DFT results

We ran r²SCAN on Cd on the Bi site in mullite-type Bi2Fe4O9 (sublattice concentration 1/4) (remark: not the ground state) and found that its substitution energy E_sub is 1.64 eV.

We ran optPBE-vdW on a film, in (11-20) orientation, of ordered Ga0.25Al0.75P0.75As0.25 (ca. 10 Å thick, in the ordered crystal's own setting, outermost As sites occupied by Sb) and found that its electron affinity is 4.04 eV.

We ran r2SCAN+D3(BJ) on Cd on the Ta site (site 3 of 3) in 4H(a)-TaSe2 (sublattice concentration 1/12) and found that its substitution energy E_sub is 3.03 eV.

When a neutral O vacancy (2-fold site) in ZnSiO3 (space group R32) (40-atom cell) is calculated with r²SCAN, the mean outward relaxation of the nearest neighbours around the defect is 0.138 angstrom and the maximum host-atom displacement is 0.281 angstrom.

We ran optB88-vdW on Hg on the Au site in Zr-Pd-Au compound Zr2PdAu (space group #123) (sublattice concentration 1/8) (remark: doubtful: it includes the strain energy of another functional's geometry) and found that its substitution energy E_sub is 0.94 eV.

When a neutral missing Sr atom in strontium titanium tantalum oxide (Sr2TiTaO6) (space group #225) (pure-element reservoirs, 30-atom supercell) is calculated with HSE06 (remark: doubtful: it includes the strain energy of another functional's geometry), the E_f is 2.20 eV.

When the Cd-Ir-Rh-Al compound CdIrRhAl (space group #216) is calculated with PBEsol (remark: doubtful), the mean density of states in a window of roughly ±0.4 eV centred on EF is 0.386 states/eV per atom.

We ran r²SCAN on the (110) surface of V-Rh-Pt compound VRh4Pt4 (space group #139) (film 5.8 angstroms in thickness) and found that its mean density of states in a window of roughly ±0.2 eV centred on EF is 1.174 states/eV per atom.